Computed values

* Cs2Au (space group I4/mmm): DFT (r2SCAN) mass per unit volume 4.29 g/cm³, energy above the convex hull of competing phases 9 meV per atom, energy of cohesion 1.84 eV per atom, total DOS at the Fermi energy 0.60 per eV per atom
* Ta2AlC (space group P-3m1): DFT (r2SCAN) mass per unit volume 11.46 g/cm³, energy above the convex hull of competing phases 171 meV per atom, energy of cohesion 7.21 eV per atom, total DOS at the Fermi energy 0.55 per eV per atom [experiment: Ta2AlC (P63/mmc): density 11.82 g/cm³ (theoretical density from lattice parameters)]
* magnesium iridium hydride (Mg₃Ir₂H₅) (space group Cm, #8): DFT (r2SCAN) mass per unit volume 7.68 g/cm³, energy above the convex hull of competing phases -14 meV per atom, energy of cohesion 3.54 eV per atom, total DOS at the Fermi energy 0.15 per eV per atom
* nickel aluminum silicide (NiAlSi) (space group Pnma, #62): DFT (r2SCAN) mass per unit volume 4.74 g/cm³, energy above the convex hull of competing phases 202 meV per atom, energy of cohesion 4.63 eV per atom, total DOS at the Fermi energy 0.34 per eV per atom
* Na₃VSeS₃ (space group Cc, #9): DFT (r2SCAN) mass per unit volume 2.70 g/cm³, energy above the convex hull of competing phases 18 meV per atom, energy of cohesion 3.60 eV per atom
* BeAl3ThO3(BO3)3 (space group R32): DFT (r2SCAN) mass per unit volume 4.85 g/cm³, energy of cohesion 6.72 eV per atom
* Ti4CN3 (space group R-3m): DFT (r2SCAN) mass per unit volume 5.29 g/cm³, energy above the convex hull of competing phases 11 meV per atom, energy of cohesion 6.81 eV per atom, total DOS at the Fermi energy 0.35 per eV per atom
* Cr₂Ti₂CN₃ (space group Imm2, #44): DFT (r2SCAN) mass per unit volume 5.65 g/cm³, energy of cohesion 5.94 eV per atom, total DOS at the Fermi energy 0.177 per eV per atom
* CsZrI2F5 (space group P2/m): r2SCAN+rVV10 mass per unit volume 3.99 g/cm³, energy of cohesion 4.46 eV per atom
* platinum arsenide (PtAs) (space group P6₃/mmc, #194): DFT (r2SCAN) mass per unit volume 12.61 g/cm³, energy of cohesion 4.53 eV per atom, total DOS at the Fermi energy 0.484 per eV per atom
* Cs₆O₂Te (space group P31m, #157): r2SCAN+rVV10 mass per unit volume 4.30 g/cm³, energy of cohesion 2.63 eV per atom
* sodium platinum boride (Na₃Pt₇B₂) (space group R-3m, #166): DFT (r2SCAN) mass per unit volume 12.61 g/cm³, energy above the convex hull of competing phases 30 meV per atom, energy of cohesion 5.07 eV per atom, total DOS at the Fermi energy 0.42 per eV per atom
* CsSbAsF₇ (space group Cm, #8): DFT (r2SCAN) mass per unit volume 3.85 g/cm³, energy of cohesion 3.77 eV per atom
* Na₂ZnSiSe₄ (space group I-4, #82): r2SCAN+rVV10 mass per unit volume 3.78 g/cm³, energy above the convex hull of competing phases 24 meV per atom, energy of cohesion 3.38 eV per atom
* thiogallate-type cadmium aluminum sulfide: r2SCAN+rVV10 mass per unit volume 3.13 g/cm³, energy above the convex hull of competing phases -29 meV per atom, energy of cohesion 4.17 eV per atom [experiment: density 3.06 g/cm³ (thiogallate)]
* HgZrO3 (space group C2/m): r2SCAN+D4 mass per unit volume 7.00 g/cm³, energy above the convex hull of competing phases 65 meV per atom
* NaIn(OH)4 (space group P1): DFT (PBEsol) mass per unit volume 3.60 g/cm³
* lithium zinc sulfide (Li₂ZnS₂) (space group P-4m2, #115): r2SCAN+rVV10 mass per unit volume 2.85 g/cm³, energy above the convex hull of competing phases 104 meV per atom, energy of cohesion 3.41 eV per atom
* La3MnAlS7 (space group P63): DFT (r2SCAN) mass per unit volume 4.34 g/cm³, energy above the convex hull of competing phases -21 meV per atom, energy of cohesion 5.34 eV per atom
* zirconium(IV) oxide (ZrO₂) (space group Pbcn, #60): DFT (r2SCAN) mass per unit volume 5.48 g/cm³, energy of cohesion 7.49 eV per atom [experiment: ZrO2 (baddeleyite, P21/c): density 5.89 g/cm³ (specific gravity); ZrO2 (phase not stated): cohesive energy 7.7 eV per atom (heat of atomization, solid oxide)]
* rubidium cobalt phosphide (RbCo₂P₂) (space group I4/mmm, #139): r2SCAN+rVV10 mass per unit volume 4.85 g/cm³, energy above the convex hull of competing phases -79 meV per atom, energy of cohesion 4.15 eV per atom, total DOS at the Fermi energy 0.33 per eV per atom
* iodine(I) chloride (ICl) (space group P4/mnc, #128), spin-restricted: r2SCAN+D4 mass per unit volume 3.65 g/cm³ [experiment: ICl (β, P21/c): density 3.66 g/cm³ (273 K)]
* intermetallic ThIrSn (space group P-62m, #189): DFT (r2SCAN) mass per unit volume 13.22 g/cm³, energy above the convex hull of competing phases -131 meV per atom, energy of cohesion 6.38 eV per atom, total DOS at the Fermi energy 0.21 per eV per atom
* lithium barium bromide (LiBaBr₃) (space group Cmcm, #63): r2SCAN+rVV10 mass per unit volume 4.49 g/cm³, energy above the convex hull of competing phases 22 meV per atom, energy of cohesion 3.87 eV per atom
* LiCdO (space group P-3m1): hybrid DFT (HSE06) mass per unit volume 5.87 g/cm³
* scandium hydride (Sc₄H₇) (space group P-43m, #215): DFT (r2SCAN) mass per unit volume 2.87 g/cm³, energy above the convex hull of competing phases 11 meV per atom, energy of cohesion 3.65 eV per atom, total DOS at the Fermi energy 0.19 per eV per atom
* radium bismuth tantalum oxide (Ra₂BiTaO₆) (space group I4/m, #87): DFT (r2SCAN) mass per unit volume 9.54 g/cm³, energy above the convex hull of competing phases -15 meV per atom, energy of cohesion 5.73 eV per atom
* ScZrPS (space group P4/mmm, #123): DFT (r2SCAN) mass per unit volume 4.55 g/cm³, energy of cohesion 5.79 eV per atom, total DOS at the Fermi energy 0.477 per eV per atom
* yttrium indium germanide (Y₂InGe₂) (space group P4/mbm, #127): DFT (r2SCAN) mass per unit volume 6.38 g/cm³, energy above the convex hull of competing phases -2 meV per atom, energy of cohesion 4.49 eV per atom, total DOS at the Fermi energy 0.45 per eV per atom
* scandium aluminum tantalum oxide (ScAlTa₂O₈) (space group Cm, #8): DFT (r2SCAN) mass per unit volume 6.11 g/cm³, energy above the convex hull of competing phases 51 meV per atom, energy of cohesion 7.15 eV per atom
* strontium beryllium silicide (SrBeSi) (space group P6₃/mmc, #194): r2SCAN+rVV10 mass per unit volume 3.22 g/cm³, energy above the convex hull of competing phases 44 meV per atom, energy of cohesion 3.89 eV per atom, total DOS at the Fermi energy 0.22 per eV per atom
* TmCo3B2 (space group P6/mmm): DFT (r2SCAN) mass per unit volume 9.70 g/cm³, energy above the convex hull of competing phases 7 meV per atom, total DOS at the Fermi energy 0.34 per eV per atom